Simulation summary

O-deficient site (V_O) with added Cl close to the a-Al₂O₃/a-InGaZnO₄ interface, depth in a-InGaZnO₄ = 6.4 Å, relative to interface 1 by DFT-r2SCAN (remark: one site in one model; the defect moves or rebonds away from this site; a lower structure may be missing; includes a wider rearrangement of the stack; not checked against measurements) → binding energy (positive if bound) relative to a free Cl atom (charge +2 before and after) 0.53 eV, binding energy (positive if bound) relative to a free Cl atom (Fermi level at the VBM of amorphous InGaZnO4) 0.53 eV, binding energy (positive if bound) relative to a free Cl atom (Fermi level at mid-gap of amorphous InGaZnO4) 1.09 eV, binding energy (positive if bound) relative to a free Cl atom (Fermi level at the CBM of amorphous InGaZnO4) 1.84 eV
oxygen vacancy with incorporated chlorine near the interface of amorphous SiO₂ on amorphous InGaZnO₄, model 2, depth in a-InGaZnO₄ = 0.5 Å, relative to interface 1 by DFT-r2SCAN (remark: one site in one model; includes a wider rearrangement of the stack; not checked against measurements) → binding energy (positive if bound) relative to a free Cl atom (charge +1 before and after) 4.54 eV
O-deficient site (V_O) with added Cl close to the a-HfO₂/a-In₂O₃ interface, depth in a-HfO₂ = 5.4 Å, relative to interface 1 by HISS (remark: one site in one model; not checked against measurements) → binding energy (positive if bound) relative to a free Cl atom (charge +1 before and after) 4.85 eV